DFT results

With PBE+D3(BJ), we obtain for MoSeS in P-6m2 a formation enthalpy of -0.8 eV per atom. Calculations on ordered InP<sub>0.6</sub>As<sub>0.4</sub> in I-4m2 (-1% uniaxial strain along [100]) with GFN1-xTB (tight binding) yield a volume per atom of 27 A^3/atom. Calculations on Ni<sub>2</sub>InAlO<sub>5</sub> (nickel indium aluminum oxide) in P6<sub>3</sub>/mmc with PBE+U yield a largest single-site spin moment (m<sub>max</sub>) of 1.700 μ_B. Calculations on Pd<sub>8</sub>Pb<sub>3</sub>Si (palladium lead silicide) in P-6m2 with r²SCAN yield a density of electronic states g(E) within roughly 0.4 eV on either side of the Fermi level of 0.450 states/eV per atom.